compound, symmetry, system, functional, remark, static dielectric constant, expt.
Na2SnGeCl6, "R3, No. 146", -, DFT-PBEsol, -, 10.8, -
AlNbO4, "P2/c, No. 13", -, DFT-PBEsol, -, 23.0, "AlNbO4 (C2/m): static permittivity 12 (ceramic, microwave frequency)"
NaH3N3C3O3Cl, "R3m, No. 160", -1.5% biaxial strain in the (0001) plane, r2SCAN+D4, -, 4.0, -
Rb2MgSnSe4, "I-4, No. 82", -, DFT-PBEsol, -, 11.0, -
NbRuAs, F-43m, on the lattice of NbRuSb, DFT-r2SCAN, -, 41.8, -
CaO2, Pna21, -2% biaxial strain in the (001) plane, DFT-PBEsol, -, 9.4, -
Ba2MgS2Br2, I4/mmm, -, DFT-PBEsol, -, 14.3, -
MgZn2S2Se, Imm2, -, DFT-PBEsol, -, 8.6, -
Ba4SiGeS4Se4, Pm, +1.5% uniaxial strain along [010], DFT-PBEsol, -, 13.2, -
BaNbBiO6, "P312, No. 149", -, DFT-r2SCAN, -, 18.3, -
AlVO4, "P2/c, No. 13", -, DFT-PBEsol, -, 33.3, -
LuInSb2O8, Cm, -, DFT-r2SCAN, -, 10.9, -
MgCu2SiS2Te2, "C2, No. 5", -, DFT-r2SCAN, -, 9.9, -
Cu3PS4, Pmn21, -, DFT-PBEsol, doubtful, 11.4, -
Ba2CuO2I, "R-3m, No. 166", -, DFT-PBEsol, -, 8.8, -
Sr3CaCl8, "I4/mmm, No. 139", -, DFT-PBEsol, -, 8.5, -
Ba3Sn2O7, "Cmmm, No. 65", +1% biaxial strain in the (001) plane, DFT-PBEsol, -, 28.6, -
Zn2In2O5, "R3m, No. 160", -, DFT-PBEsol, doubtful, 16.1, -
Zn4SSe2Te, "Pmm2, No. 25", -, DFT-PBEsol, doubtful, 10.6, -
AlGa3N4, "I-42m, No. 121", -, DFT-PBEsol, -, 9.9, -
Mg2GaPN4, Pmn21, -, DFT-PBEsol, -, 9.2, -
Li3Cl2At, Imm2, -2.4% biaxial strain in the (001) plane, DFT-r2SCAN, -, 5.3, -
rock-salt ZnO, -, -0.5% uniaxial strain along [111], DFT-PBEsol, -, 25.3, "unstrained ZnO (P63mc): static permittivity 8.2 (infrared value, clamped)"
La2GeMoO8, "I-4, No. 82", +1.6% biaxial strain in the (001) plane, DFT-PBEsol, -, 17.8, -